DFT-r2SCAN gives the (110) surface of VMn5Ga4 [P4/mmm] (4.0 Å film) (remark: doubtful) a net magnetic moment μ of 1.49 μB per atom.

DFT-PBEsol predicts that the (10-10) surface of PdNi5 [P-62m] (7.5 Å film) has a net magnetic moment μ of 0.68 μB per atom.

PBEsol+U predicts that SmRh2B2C [I4/mmm] has a net magnetic moment μ of 0.86 μB per atom.

DFT-PBEsol predicts that a slab model of the (001) surface of NiPd₄ (around 9 Å thick, {100} surface in the parent cubic setting) has a net magnetic moment μ of 0.39 μB per atom.

DFT-HSE06 gives a (11-20) film of GdCuO2 (about 7 Å thick (on the ordered crystal's own axes), with Co for the outermost Gd) a net magnetic moment μ of 1.38 μB per atom.

DFT-PBEsol gives MgMnZn4Se6 [P-6] a net magnetic moment μ of 0.41 μB per atom.

r2SCAN+D3(BJ) predicts that the monoclinic IrK₂O₄(0 0 1) surface [C2/m] (thickness t = 17.4 Å) has a net magnetic moment μ of 0.14 μB per atom.

DFT-HSE06 gives MnCuO2 [I4122] a net magnetic moment μ of 1.00 μB per atom.

DFT-r2SCAN gives a slab model of the (010) surface of TaFeSr₂O₆ (film thickness ~11 Å) (remark: not the ground state) a net magnetic moment μ of 0.50 μB per atom.

DFT (LDA) predicts that the monoclinic Cr₂ScTe₄(0 0 1) surface [C2/m] (thickness t = 18.4 Å) has a net magnetic moment μ of 0.97 μB per atom.

DFT-PBEsol gives tetragonal NbFeGe₂ [P4/nmm] a net magnetic moment μ of 0.66 μB per atom.

LDA+U predicts that an ultrathin sheet of monoclinic Bi₂NiF₈ [C2/m] (2-layer stack) (remark: not the ground state) has a net magnetic moment μ of 0.18 μB per atom.